Computed values

Q: What does r2SCAN meta-GGA give for monoclinic NbO8Ru3 (space group C2/m) (at a pressure of 5 GPa)?
A: The calculated band gap is 0.00 eV.

Q: What does DFT (PBEsol) give for orthorhombic Mo6NbTa5 (space group Immm) (at a pressure of 6 GPa)?
A: The volume is 15.9 Å³/atom.